Calculated properties

compound	symmetry	system	method	result
Zn2V3O8	P1	(110) surface, ending in half a plane of Zn over 2 O, V, 2 O, Zn and V2O3 and, on the other side, ending in half a plane of Zn over O	r2SCAN+U	mean specific surface energy 0.97 J m⁻²; average isotropic surface stress (positive = tensile) 0.0 N/m
Y<sub>4</sub>ZrN<sub>5</sub> (yttrium zirconium nitride)	I4/m	(100) surface, top layer Y, then N and, on the other side, top layer YN, then ZrN	r²SCAN	mean specific surface energy 1.64 J m⁻²; average isotropic surface stress (positive = tensile) 1.5 N/m
cubic Laves phase NbCo<sub>2</sub>	-	(111) surface, top layer 3 Co, then Nb and, on the other side, top layer Nb, then Co	r²SCAN	mean specific surface energy 2.83 J m⁻²; average isotropic surface stress (positive = tensile) 2.3 N/m
Sr<sub>4</sub>Hf<sub>3</sub>SnO<sub>12</sub> (strontium hafnium tin oxide)	P-1	(100) surface, top layer 2 O, then O and Sr<sub>2</sub>HfSn and, on the other side, top layer 2 O, then O and Sr<sub>2</sub>Hf<sub>2</sub>	r²SCAN	mean specific surface energy 1.45 J m⁻²; E − E<sub>VBM</sub> of occupied surface states 0.44 eV; offset of the empty surface band minimum below the bulk CBM 1.38 eV; average isotropic surface stress (positive = tensile) 1.3 N/m
HgGeTe	P3m1	(01-11) surface, ending in HgGe over Te and, on the other side, ending in Te over HgGe	r2SCAN+rVV10	mean specific surface energy 0.37 J m⁻²; average isotropic surface stress (positive = tensile) -0.2 N/m
ordered Mg<sub>0.25</sub>Zn<sub>0.75</sub>Te	I-42m	(110) surface, top layer MgZnTe<sub>2</sub>, then Te and, on the other side, top layer Zn<sub>2</sub>Te, then Te	r2SCAN+rVV10	mean specific surface energy 0.44 J m⁻²; average isotropic surface stress (positive = tensile) 0.3 N/m
DyCoGa5	P4/mmm	(001) surface, ending in DyGa over 2 Ga and, on the other side, ending in 2 Ga over Co	r²SCAN	mean specific surface energy 1.17 J m⁻²; average isotropic surface stress (positive = tensile) 1.9 N/m
TaIrSi (tantalum iridium silicide)	Pnma	(100) surface, top layer Ir, then Si and, on the other side, top layer Ta, then Ta	r²SCAN	mean specific surface energy 3.08 J m⁻²; average isotropic surface stress (positive = tensile) 2.7 N/m
ZnInAsTe	R3m	(01-18) surface, top layer InAs, then ZnTe and, on the other side, top layer ZnTe, then InAs	r2SCAN+rVV10	mean specific surface energy 0.57 J m⁻²; average isotropic surface stress (positive = tensile) 0.4 N/m
LiGaGe	P63mc	(0001) surface, ending in Ga over Ge and, on the other side, ending in Li over Ge	r²SCAN	mean specific surface energy 0.74 J m⁻²; average isotropic surface stress (positive = tensile) 0.6 N/m
SmEr<sub>3</sub>S<sub>6</sub> (samarium erbium sulfide)	P2<sub>1</sub>/m	(100) surface, top layer S, then Er	r²SCAN	mean specific surface energy 0.85 J m⁻²; average isotropic surface stress (positive = tensile) 0.2 N/m
NaV<sub>3</sub>(PO<sub>4</sub>)<sub>3</sub>	Ima2	(110) surface, top layer Na, then 2 O, V, O and 2 P and, on the other side, top layer Na, then 2 O, O and 2 P	r²SCAN	mean specific surface energy 1.01 J m⁻²; average isotropic surface stress (positive = tensile) 0.1 N/m
ZrAgAl intermetallic	P-6m2	(0001) surface, top layer Zr, then AgAl and, on the other side, top layer AgAl, then Zr	r²SCAN	mean specific surface energy 1.73 J m⁻²; average isotropic surface stress (positive = tensile) 0.3 N/m
BaCu<sub>9</sub>Ge<sub>4</sub> (barium copper germanide)	I4/mcm	(110) surface, top layer Ba, then CuGe and, on the other side, top layer CuGe, then 2 Cu	r²SCAN	mean specific surface energy 1.22 J m⁻²; average isotropic surface stress (positive = tensile) 1.0 N/m
yttrium palladium borocarbide (YPd<sub>2</sub>B<sub>2</sub>C)	I4/mmm	(001) surface, top layer YC, then B and, on the other side, top layer B, then 2 Pd	r²SCAN	mean specific surface energy 1.93 J m⁻²; average isotropic surface stress (positive = tensile) 0.7 N/m
Hf<sub>5</sub>Al<sub>2</sub>C<sub>3</sub> (hafnium aluminum carbide)	R-3m	(0001) surface, top layer Hf, then C and, on the other side, top layer Al, then Hf and C	r²SCAN	mean specific surface energy 2.07 J m⁻²; average isotropic surface stress (positive = tensile) 2.1 N/m
B35 CoSn	-	(10-10) surface, top layer CoSn, then Sn and, on the other side, top layer Sn, then 2 Co	r²SCAN	mean specific surface energy 1.26 J m⁻²; average isotropic surface stress (positive = tensile) 0.9 N/m
BaCo4InO7	P1	(010) surface, ending in Co over O and Co2O3 and, on the other side, ending in Co over O and BaCoInO	r2SCAN+U	mean specific surface energy 1.22 J m⁻²; average isotropic surface stress (positive = tensile) 0.0 N/m
zinc(II) sulfide (ZnS)	P3m1	(10-10) surface, top layer ZnS (out of Zn<sub>3</sub>S<sub>3</sub>), then Zn<sub>2</sub>S<sub>2</sub> and, on the other side, top layer Zn<sub>2</sub>S<sub>2</sub> (out of Zn<sub>3</sub>S<sub>3</sub>), then Zn<sub>3</sub>S<sub>3</sub>	r²SCAN	mean specific surface energy 0.79 J m⁻²; E − E<sub>VBM</sub> of occupied surface states 1.37 eV; offset of the empty surface band minimum below the bulk CBM 0.72 eV; average isotropic surface stress (positive = tensile) -0.2 N/m
Ca<sub>3</sub>Ir<sub>4</sub>Si<sub>4</sub> (calcium iridium silicide)	I-43m	(100) surface, top layer a half-occupied layer of Ca, then 2 Ir	r²SCAN	mean specific surface energy 1.56 J m⁻²; average isotropic surface stress (positive = tensile) 0.6 N/m
graţianite (Bi<sub>2</sub>MnS<sub>4</sub>)	-	(001) surface, top layer S, then Bi	r²SCAN	mean specific surface energy 0.18 J m⁻²; average isotropic surface stress (positive = tensile) 0.0 N/m
LuCuSi	P63/mmc	(0001) surface, ending in CuSi over Lu and, on the other side, ending in Lu over CuSi	r²SCAN	mean specific surface energy 1.90 J m⁻²; average isotropic surface stress (positive = tensile) 1.4 N/m
CaPdIn<sub>4</sub> intermetallic	Cmcm	(010) surface, top layer 2 In, then In and, on the other side, top layer In, then Ca	r²SCAN	mean specific surface energy 0.83 J m⁻²; average isotropic surface stress (positive = tensile) 0.6 N/m
alpha′H-C2S	-	(010) surface, top layer a half-occupied layer of Ca, then O	r²SCAN	mean specific surface energy 0.95 J m⁻²; E − E<sub>VBM</sub> of occupied surface states 0.12 eV; offset of the empty surface band minimum below the bulk CBM 1.02 eV; average isotropic surface stress (positive = tensile) 1.0 N/m
Mn<sub>3</sub>CoB<sub>4</sub> (manganese cobalt boride)	Pm	(100) surface, top layer CoB, then MnB and, on the other side, top layer MnB, then MnB and MnB	r²SCAN	mean specific surface energy 2.83 J m⁻²; average isotropic surface stress (positive = tensile) 2.0 N/m
Hf<sub>3</sub>SiO<sub>8</sub>	P-43m	(110) surface, top layer HfSiO<sub>4</sub>, then 2 O and, on the other side, top layer 2 O, then 2 Hf	r²SCAN	mean specific surface energy 1.72 J m⁻²; E − E<sub>VBM</sub> of occupied surface states 0.89 eV; average isotropic surface stress (positive = tensile) 0.4 N/m
V<sub>6</sub>CrMn intermetallic	Amm2	(001) surface, top layer V<sub>2</sub>Mn, then V and, on the other side, top layer V<sub>2</sub>Cr, then V	r²SCAN	mean specific surface energy 2.47 J m⁻²; average isotropic surface stress (positive = tensile) -0.5 N/m
ordered Ge<sub>0.25</sub>Si<sub>0.75</sub>	P-4m2	(101) surface, top layer a half-occupied layer of Si, then GeSi	r²SCAN	mean specific surface energy 1.52 J m⁻²; offset of the empty surface band minimum below the bulk CBM 0.34 eV; average isotropic surface stress (positive = tensile) 0.8 N/m
Zr<sub>3</sub>GeO<sub>8</sub>	I-42m	(101) surface, top layer O, then Zr	r²SCAN	mean specific surface energy 1.67 J m⁻²; E − E<sub>VBM</sub> of occupied surface states 0.15 eV; offset of the empty surface band minimum below the bulk CBM 0.38 eV; average isotropic surface stress (positive = tensile) 1.9 N/m
La<sub>4</sub>MnOS<sub>6</sub>	P6<sub>3</sub>mc	(10-11) surface, top layer La, then Mn and, on the other side, top layer La, then 2 S	r²SCAN	mean specific surface energy 0.81 J m⁻²; average isotropic surface stress (positive = tensile) 0.4 N/m
delta3-molybdenum mononitride	-	(0001) surface, top layer a half-occupied layer of N, then 4 Mo and, on the other side, top layer a half-occupied layer of N, then N	r²SCAN	mean specific surface energy 2.85 J m⁻²; average isotropic surface stress (positive = tensile) -0.5 N/m
tetrapotassium cadmium hexachloride (K<sub>4</sub>CdCl<sub>6</sub>)	R-3c	(10-11) surface, top layer Cl, then a half-occupied layer of K and K	r2SCAN+rVV10	mean specific surface energy 0.38 J m⁻²; E − E<sub>VBM</sub> of occupied surface states 0.12 eV; average isotropic surface stress (positive = tensile) -0.1 N/m